Computed values

With r²SCAN, we obtain for Sc3Fe2Si4 (C2/m) a maximum spin moment within an atomic sphere of 1.66 Bohr magnetons.

With r²SCAN, we obtain for Ti5FeNi4 (P4/mmm, no. 123) a maximum spin moment within an atomic sphere of 1.12 Bohr magnetons.

With r²SCAN, we obtain for La2GeRuO8 (C2, no. 5) a maximum spin moment within an atomic sphere of 0.85 Bohr magnetons.

With r²SCAN, we obtain for Sr3ZnRu2O9 (P-3m1, no. 164) a maximum spin moment within an atomic sphere of 1.41 Bohr magnetons.

With r²SCAN, we obtain for Y2FePt4Ge3 (P-4m2, no. 115) a maximum spin moment within an atomic sphere of 3.11 Bohr magnetons.

Calculations on Zr3TiCo3 (C2/m, no. 12) with r²SCAN yield a maximum spin moment within an atomic sphere of 0.94 Bohr magnetons.

With r²SCAN, we obtain for RaCo2N2 (I4/mcm, no. 140) a maximum spin moment within an atomic sphere of 0.70 Bohr magnetons.

Calculations on Ni2FeSbO6 (R3, no. 146) with r2SCAN+U yield a maximum spin moment within an atomic sphere of 3.97 Bohr magnetons.

Calculations on Co2(CO3)Cl2 (P21/m) with r2SCAN+U+rVV10 yield a maximum spin moment within an atomic sphere of 2.58 Bohr magnetons and a relative energy of the lowest-lying non-altermagnetic spin structure (lowest altermagnet taken as zero) of -7.0 meV per magnetic atom.

Calculations on K3Pb2USe6 (C2/m) with r2SCAN+rVV10 yield a maximum spin moment within an atomic sphere of 1.35 Bohr magnetons.

With r²SCAN, we obtain for Ta2FeIr9 (P4/mmm, no. 123) a maximum spin moment within an atomic sphere of 3.38 Bohr magnetons.

With r2SCAN+U, we obtain for YNiNpO6 (P-31c, no. 163) a maximum spin moment within an atomic sphere of 1.67 Bohr magnetons.